Computed values

compound & case & theory & remark & result \\
\hline
gaseous Ni(OH)2 & name: dihydroxonickel & binary-encounter-Bethe (BEB) theory on Hartree-Fock orbitals with an ωB97M-V threshold & not checked against measurements; Hartree-Fock's electronic state may differ from DFT's & maximum total EI cross section 6.44 Å²; electron energy at the ionization cross section maximum 104 eV \\
gaseous AlMe(OEt) & name: ethoxo(methyl)aluminium & binary-encounter-Bethe (BEB) theory on Hartree-Fock orbitals with an ωB97M-V threshold & not checked against measurements & maximum total EI cross section 13.0 Å²; electron energy at the ionization cross section maximum 72 eV \\
gaseous TaF5(NCMe) & name: (acetonitrile)pentafluorotantalum & binary-encounter-Bethe (BEB) theory on Hartree-Fock orbitals with an ωB97M-V threshold & not checked against measurements; its ionization threshold is unsure; Hartree-Fock's electronic state may differ from DFT's & maximum total EI cross section 13.1 Å²; electron energy at the ionization cross section maximum 110 eV \\
gaseous TeO2(OH) & name: hydroxodioxotellurium & binary-encounter-Bethe (BEB) theory on Hartree-Fock orbitals with an ωB97M-V threshold & not checked against measurements & maximum total EI cross section 7.85 Å²; electron energy at the ionization cross section maximum 90 eV \\
gaseous CuCl(thf) & name: chloro(tetrahydrofuran)copper & binary-encounter-Bethe (BEB) theory on Hartree-Fock orbitals with an ωB97M-V threshold & not checked against measurements; its ionization threshold is unsure; Hartree-Fock's electronic state may differ from DFT's & maximum total EI cross section 16.8 Å²; electron energy at the ionization cross section maximum 87 eV \\
gaseous HfF4(NH3) & name: amminetetrafluorohafnium & binary-encounter-Bethe (BEB) theory on Hartree-Fock orbitals with an ωB97M-V threshold & not checked against measurements; Hartree-Fock's electronic state may differ from DFT's & maximum total EI cross section 9.52 Å²; electron energy at the ionization cross section maximum 114 eV \\
gaseous InMe2(nPr) & name: dimethyl(propyl)indium & binary-encounter-Bethe (BEB) theory on Hartree-Fock orbitals with an ωB97M-V threshold & not checked against measurements & maximum total EI cross section 18.5 Å²; electron energy at the ionization cross section maximum 74 eV \\
gaseous O2 & name: oxygen & binary-encounter-Bethe (BEB) theory on Hartree-Fock orbitals with an ωB97M-V threshold & its ionization threshold is unsure & maximum total EI cross section 2.67 Å² \\
gaseous MoCp(OH)2 & name: (cyclopentadienyl)dihydroxomolybdenum & binary-encounter-Bethe (BEB) theory on Hartree-Fock orbitals with an ωB97M-V threshold & not checked against measurements; Hartree-Fock's electronic state may differ from DFT's; a ground state's spin is unsure & maximum total EI cross section 19.0 Å²; electron energy at the ionization cross section maximum 80 eV \\
gaseous Zn(OH)2 & name: dihydroxozinc & binary-encounter-Bethe (BEB) theory on Hartree-Fock orbitals with an ωB97M-V threshold & not checked against measurements & maximum total EI cross section 6.49 Å²; electron energy at the ionization cross section maximum 100 eV \\
gaseous TiI3 & name: titanium triiodide & binary-encounter-Bethe (BEB) theory on Hartree-Fock orbitals with an ωB97M-V threshold & not checked against measurements; its ionization threshold is unsure; Hartree-Fock's electronic state may differ from DFT's & maximum total EI cross section 18.2 Å²; electron energy at the ionization cross section maximum 56 eV \\
gaseous S(OH) & name: hydroxosulfur & binary-encounter-Bethe (BEB) theory on Hartree-Fock orbitals with an ωB97M-V threshold & not checked against measurements & maximum total EI cross section 5.11 Å²; electron energy at the ionization cross section maximum 76 eV \\
gaseous La(SH)3 & name: tris(sulfanyl)lanthanum & binary-encounter-Bethe (BEB) theory on Hartree-Fock orbitals with an ωB97M-V threshold & not checked against measurements; Hartree-Fock's electronic state may differ from DFT's & maximum total EI cross section 17.4 Å²; electron energy at the ionization cross section maximum 60 eV \\
gaseous Pd(CO)4 & name: tetracarbonylpalladium & binary-encounter-Bethe (BEB) theory on Hartree-Fock orbitals with an ωB97M-V threshold & not checked against measurements; Hartree-Fock's electronic state may differ from DFT's & maximum total EI cross section 15.8 Å²; electron energy at the ionization cross section maximum 94 eV \\
gaseous ZnCl(acac) & name: (acetylacetonato)chlorozinc & binary-encounter-Bethe (BEB) theory on Hartree-Fock orbitals with an ωB97M-V threshold & not checked against measurements & maximum total EI cross section 18.4 Å²; electron energy at the ionization cross section maximum 84 eV \\
gaseous Mo(iPr)Cl5 & name: pentachloro(isopropyl)molybdenum & binary-encounter-Bethe (BEB) theory on Hartree-Fock orbitals with an ωB97M-V threshold & not checked against measurements; Hartree-Fock's electronic state may differ from DFT's & maximum total EI cross section 26.8 Å²; electron energy at the ionization cross section maximum 74 eV \\
gaseous ScCl3(CO) & name: carbonyltrichloroscandium & binary-encounter-Bethe (BEB) theory on Hartree-Fock orbitals with an ωB97M-V threshold & not checked against measurements; Hartree-Fock's electronic state may differ from DFT's & maximum total EI cross section 14.5 Å²; electron energy at the ionization cross section maximum 75 eV \\
gaseous PCl2(OtBu) & name: (tert-butoxy)dichlorophosphine & binary-encounter-Bethe (BEB) theory on Hartree-Fock orbitals with an ωB97M-V threshold & not checked against measurements & maximum total EI cross section 20.2 Å²; electron energy at the ionization cross section maximum 76 eV \\
gaseous SiF3(hfac) & name: trifluoro(hexafluoroacetylacetonato)silane & binary-encounter-Bethe (BEB) theory on Hartree-Fock orbitals with an ωB97M-V threshold & not checked against measurements & maximum total EI cross section 18.8 Å²; electron energy at the ionization cross section maximum 118 eV \\
gaseous TiF4(PMe3) & name: tetrafluoro(trimethylphosphine)titanium & binary-encounter-Bethe (BEB) theory on Hartree-Fock orbitals with an ωB97M-V threshold & not checked against measurements; Hartree-Fock's electronic state may differ from DFT's & maximum total EI cross section 17.1 Å²; electron energy at the ionization cross section maximum 93 eV \\
gaseous Si(nPr)Cl2 & name: dichloro(propyl)silicon & binary-encounter-Bethe (BEB) theory on Hartree-Fock orbitals with an ωB97M-V threshold & not checked against measurements & maximum total EI cross section 16.9 Å²; electron energy at the ionization cross section maximum 71 eV \\
gaseous SnF4 & name: tin tetrafluoride & binary-encounter-Bethe (BEB) theory on Hartree-Fock orbitals with an ωB97M-V threshold & - & maximum total EI cross section 6.56 Å² \\
gaseous HfCp2 & name: bis(cyclopentadienyl)hafnium & binary-encounter-Bethe (BEB) theory on Hartree-Fock orbitals with an ωB97M-V threshold & not checked against measurements; Hartree-Fock's electronic state may differ from DFT's; a ground state's spin is unsure & maximum total EI cross section 27.5 Å²; electron energy at the ionization cross section maximum 68 eV \\
gaseous Zn(OH)(hfac) & name: (hexafluoroacetylacetonato)(hydroxo)zinc & binary-encounter-Bethe (BEB) theory on Hartree-Fock orbitals with an ωB97M-V threshold & not checked against measurements & maximum total EI cross section 18.5 Å²; electron energy at the ionization cross section maximum 116 eV \\